* Al2HgGeAs4 (I-42m): r2SCAN E_f -0.30 eV atom⁻¹
* K2NaSbSeS3 (P21): r²SCAN+rVV10 E_f -1.03 eV atom⁻¹
* Hf4Zn4Cd2Ba7O21 (C2/m): r2SCAN E_f -2.80 eV atom⁻¹
* Rb3As9P2 (Pbcn): r²SCAN+rVV10 E_f -0.33 eV atom⁻¹
* dysprosium(III) oxide (R-3c): r2SCAN E_f -3.86 eV atom⁻¹ [experiment: Dy2O3 (Ia-3): formation enthalpy = -1863.1 kJ/mol (298 K)]
* SrZnBiH (P4/nmm): HSE06 E_f -0.53 eV atom⁻¹
* TaScCN (R3m): r2SCAN E_f -1.32 eV atom⁻¹
* AlAgTlF7 (Imma): r²SCAN+rVV10 E_f -2.53 eV atom⁻¹
* IrBaSi3 (I4mm): r2SCAN E_f -0.56 eV atom⁻¹
* HfGeS3 (Pnma): r2SCAN E_f -1.20 eV atom⁻¹
* Co3MnTi2Sb3 (Imm2): r2SCAN E_f -0.46 eV atom⁻¹
* PbBa2Se (Cmcm): r²SCAN+rVV10 E_f -1.54 eV atom⁻¹
* Fe2Mn7S8 (R-3m): r2SCAN E_f -0.86 eV atom⁻¹
* Zr3SeS5 (Pmn21): r²SCAN+rVV10 E_f -1.73 eV atom⁻¹
* Nb2Mo2O11 (Cmm2): r²SCAN+U E_f -2.33 eV atom⁻¹
* 1T-niobium disulphide: r²SCAN+rVV10 E_f -1.19 eV atom⁻¹ [experiment: NbS2 (phase not stated): formation enthalpy = -1.23 eV/atom (298.15 K)]
* BiGaKSb3 (Pnma): r²SCAN+rVV10 E_f -0.28 eV atom⁻¹
* Ga2Se5 (I4/m): HSEsol E_f -0.46 eV atom⁻¹
* Pr2Co3Al9 (Cmcm): r2SCAN E_f -0.47 eV atom⁻¹
* Li4CuAgSb2 (P-4m2): r²SCAN+rVV10 E_f -0.47 eV atom⁻¹
* LaSr2O3 (P-3m1): r²SCAN+rVV10 E_f -3.03 eV atom⁻¹
* thallium indium sulfide-II: r²SCAN+rVV10 E_f -0.71 eV atom⁻¹
* cryolite-type trisodium hexafluoromanganate: r²SCAN+U E_f -2.95 eV atom⁻¹
* Li4C4Bi (P-3m1): r2SCAN E_f -0.23 eV atom⁻¹